First-principles data

With r²SCAN, we obtain for Co5Te6(10-11) surface in R-3 (10.8 Å film) a density of states within about 0.2 eV of the Fermi level of 0.786 states/eV per atom. With r2SCAN+SOC, we obtain for the (101) surface of Ti5ZnSb2 in I4/mcm (11.4 Å film) a density of states within about 0.2 eV of the Fermi level of 0.939 states/eV per atom. Calculations on BaLa2Co(10-10) surface in P-3m1 (10.5 Å film) with r2SCAN+rVV10 yield a surface energy of 0.65 J/m². With r2SCAN+rVV10, we obtain for La3ScCo4Ge2Si2 in I4mm (remark: doubtful: the cell and its end members may not have kept one structure) an energy of mixing from La2Co2GeSi and Sc2Co2GeSi in the P4mm structure of 43.26 meV/atom. Calculations on the point defect Si(Bi) in K2AuBi in Cmcm (1 in 8) with HSE yield a substitution energy of 1.56 eV. With r²SCAN, we obtain for the neutral point defect Mg(Sc) (next to 12 Fe, 1 Mg and 3 Sc) in MgSc3Fe8 in R3m (36-atom cell) a mean outward shift of the defect site's first shell of neighbours of 0.000 Å and a largest shift of a host atom of 0.020 Å. With r²SCAN, we obtain for the point defect Mo(Nb) in TiNbWAl9 in Cm (1 in 5) a lattice constant a of 9.254 Å, a lattice constant b of 3.803 Å, a lattice constant c of 11.38 Å, a mean distance from the doped site to its 12 nearest neighbours of 2.792 Å and a change in volume per atom of -0.413 %. With r²SCAN, we obtain for a neutral Sb-on-Ga antisite (site 1 of 2) in GaAlSb2 in C222 (24-atom cell) a mean outward shift of the defect site's first shell of neighbours of 0.258 Å and a largest shift of a host atom of 0.332 Å.